[ωB97M-V/SMD//B3LYP-D4] first intermediate in the cleavage of the Zr–O bond of the ZrO2 cluster model Zr(OH)F2-OZr(OH)3 by H3PO4 in aqueous solution, 3 further explicit waters, etchant at 1 mol/L, a path on which the metal first binds the new group; at this point: with the bond whole and a new group other than water on the metal: bond order (Wiberg) of the Zr–O linkage to the departing fragment = 0.96, q_IAO(central Zr) = 1.80 e, IAO partial charge of the leaving oxygen atom = -0.79 e
[r2SCAN] Ge-doped InN (P63mc, 2.78% of In sites substituted, 8.9×10²⁰ cm⁻³), neutral dopants arranged periodically, cell fixed to the undoped r2SCAN cell (remark: the same calculation in HSE06 missed its lab check): Δm*_opt/m*_opt due to SOC (rigid-band undoped host, same electron count) = 0.0 %
[r²SCAN+rVV10] bare InP(110), etch step (*Cl)(*PCl)InCl2 → the surface without it + InCl3(g) (InCl3 leaving; once the site has reacted with 3 Cl2), 1.47 nm² cell (remark: not checked against measurements; a lower path may exist; it's only for a move to another site; the saddle may be that of another motion): ΔE‡ = 0.57 eV, reverse activation energy from the adsorbed products = 0.57 eV, overall barrier including desorption (largest rise from any state to a later one) = 1.67 eV
[RPBE//r²SCAN+rVV10] SiO2(101) (α-cristobalite, 4.9 single silanols/nm²), reaction O-Zr(NMe2)3* + H2S → O-Zr(NMe2)2(SH)* + HNMe2 (co-reactant's ligand exchange; following O-H* + Zr(NMe2)4 → O-Zr(NMe2)3* + HNMe2; the grafted Zr is bonded to one O and one OH of the surface), 1.63 nm² supercell (remark: r2SCAN+rVV10 missed its lab check on barriers; the starting surface has a lower form): barrier height ΔE‡ referenced to the adsorbed reactant state = 0.40 eV, transition-state energy relative to the separated reactants = 0.34 eV, reverse activation energy relative to the adsorbed products = 0.62 eV, overall energy barrier including desorption (largest rise from any state to a subsequent one) = 0.40 eV
[HISS] In on Si's site with added H near the interface of pseudomorphic Si0.75Ge0.25 on Si(001), distance from interface 1 into the Si: 3.4 Å (remark: one site in one model; a metastable level in HSE06; the passivant doesn't stay bonded at the defect; the same calculation in HSE06 missed its lab check): (-1/-2) charge transition level above the VBM of Si0.75Ge0.25 = 0.75 eV
[HSE06] HfZrO4 [Pc], F on O's site next to Ti on Hf's site, polar orthorhombic phase, Hf and Zr in alternate (001) planes, charge +2, spin 1/2, on the O site with 1 Hf and 2 Zr at a mean 2.11 Å, about C1 symmetry, nucleus: Ti with 6 O at 1.88 to 2.11 Å and 1 F at 2.44 Å, part of the defect, 2.1 Å from the atom with the most spin (remark: transition-metal guests' couplings missed their lab check; the orbital term is left out, and may be large): dipolar hyperfine constant T for ⁴⁷Ti (A∥ = a_iso + 2T) = 0.23 MHz
[r2SCAN] scandium trialuminide [Pm-3m], L12 structure, P = 4 GPa held constant, [111] uniaxial tension, other stresses relaxed, stress and strain zeroed at the hydrostatic state: deformation enthalpy at 1% elongation = 1.1 meV atom⁻¹, deformation enthalpy at 2.5% elongation = 6.8 meV atom⁻¹, deformation enthalpy at 5% elongation = 25.6 meV atom⁻¹, deformation enthalpy at 7.5% elongation = 53.8 meV atom⁻¹, deformation enthalpy at 10% elongation = 89.6 meV atom⁻¹, deformation enthalpy at 12.5% elongation = 131.7 meV atom⁻¹
[PBE0-D3(BJ)/SMD//B3LYP-D4] Si-O bond breaking by H2O in the water-solvated Si(OH)3-OSi(OH)3 cluster model of SiO2, extra explicit H2O: 6, medium: pure water, mechanism: associative (remark: this method missed its lab check; in ωB97M-V/SMD it lies below a neighboring minimum, so is no barrier from that side): G(TS1) − G(separated reactants) for Si–O formation at 25 °C = 38.5 kJ/mol, ΔG of TS2 vs. separated reactants (H transfer, 25 °C) = 52.9 kJ/mol, ΔG‡ for H transfer via TS3 measured from the separated reactants at 25 °C = 56.9 kJ/mol, ΔG(TS4) vs. separated reactants (Si–O cleavage, 25 °C) = 59.5 kJ/mol
[binary-encounter-Bethe (BEB) theory on G0W0 levels//ωB97X-D3(BJ)] gaseous CdH, name: cadmium monohydride (remark: not checked against measurements): 8 eV total electron ionisation (EI) cross-section = 0.110 Å², 10 eV total electron ionisation (EI) cross-section = 0.521 Å², 12 eV total electron ionisation (EI) cross-section = 1.02 Å², 15 eV total electron ionisation (EI) cross-section = 1.81 Å², 20 eV total electron ionisation (EI) cross-section = 2.86 Å², 30 eV total electron ionisation (EI) cross-section = 4.37 Å²
[binary-encounter-Bethe (BEB) theory on G0W0 levels//ωB97X-D3(BJ)] gaseous Ti(OMe), name: methoxotitanium (remark: not checked against measurements; a ground state's spin is unsure): k_ion (Maxwellian electrons, k_BT = 2 eV) = 1.6e-15 m³/s, k_ion (Maxwellian electrons, k_BT = 3 eV) = 6.9e-15 m³/s, k_ion (Maxwellian electrons, k_BT = 5 eV) = 2.7e-14 m³/s, k_ion (Maxwellian electrons, k_BT = 10 eV) = 9.6e-14 m³/s
[LAK with a full core hole on r²SCAN geometries] amorphous In-Ga-Zn oxide (In:Ga:Zn = 2:1:3), O atom (neighbours Ga at 1.89 Å (which has 5 O), In at 2.07 Å (5 O), In at 2.13 Å (6 O)), defect-free, quenched sample 4, 1 eV broadening, energy scale calibrated to ZnO's measured peak (remark: not checked against measurements; a learned potential made the glass): oxygen K-edge photoabsorption cross section at peak 1 of 2 = 1.07 Mb, σ_peak (O K-edge, 2nd of 2 peaks) = 0.80 Mb
[r²SCAN+rVV10//rev-vdW-DF2] H2 on NiSi2(111) with Si termination and an Ni precoverage of 13.0 per nm², surface cell area 1.15 nm² (remark: the same calculation in rev-vdW-DF2 missed its lab check on clean surfaces): adsorption energy, with more negative values meaning stronger binding = -0.70 eV
[transition-state theory on r²SCAN+rVV10] non-crystalline SiO2 with 1 mol of OH per 6 mol of Si (simulation cell Si36O75H6), one NH3 molecule, at one cell's bottleneck, in a ring of 11 Si and 11 O atoms, centred 2.21 Å from the nearest atom of the undisturbed glass, closest contact H to O 2.02 Å (remark: not checked against measurements; the glass is a bond-switching model; may hold only below about 10^-1 Pa; a lower path may be missing; uncertain by an order of magnitude or more; a real film may be far more permeable): common logarithm of that cell's permeation coefficient in mol/(m s Pa) for a dilute gas at 25 °C = -22.9
[optB88-vdW//rev-vdW-DF2] elementary step SiH4* → SiH3* + H* on Si-covered Mo(321) with 5.4 preadsorbed Si atoms per nm², surface cell area 1.11 nm² (remark: the same calculation in rev-vdW-DF2 missed its lab check on clean surfaces' barriers; the clean surface's value is doubtful): change in apparent activation energy relative to the clean surface, both measured from the gas phase = 0.54 eV
[r2SCAN] a-In–Ga–Zn–O with cation ratio In:Ga:Zn = 1:3:6, Zn atom (bonded to 4 O; 2.31 Å from the defect) at interstitial H (charge +1; as a hydroxyl; nearest metals Zn at 2.3 Å, Zn at 2.4 Å, Zn at 2.8 Å, Zn at 2.9 Å and In at 2.9 Å) (remark: not checked against measurements; a learned potential made the glass; without the cell's charged background, about 0.2 eV higher per unit of positive charge; with the core hole its sign may differ): Zn 1s binding energy shift in the initial-state approximation, relative to the Zn mean in the pristine film = 0.49 eV, initial-state Zn 1s core-level binding energy shift relative to the same atom in the defect-free structure = 0.23 eV
[HSE06] 4H-silicon carbide, defect pair of an O interstitial defect and a P atom occupying a C lattice site, 4H polytype, charge 0, spin 1/2, on the quasi-cubic site of C, about C1 symmetry, nucleus: C with 4 Si at 1.86 to 1.90 Å, 5.4 Å from the atom with the most spin (remark: this charge is never the stable one; probably depends on the cell's size; sensitive to the k-mesh; rough, as it's sensitive to the k-mesh): smallest-magnitude principal component of the carbon-13 HFC tensor = 36.8 MHz, ¹³C hyperfine tensor eigenvalue with the second-largest absolute value = 37.3 MHz, principal ¹³C hyperfine coupling constant of largest magnitude = 39.4 MHz, core-polarization correction to the ¹³C Fermi-contact hyperfine coupling = 0.39 MHz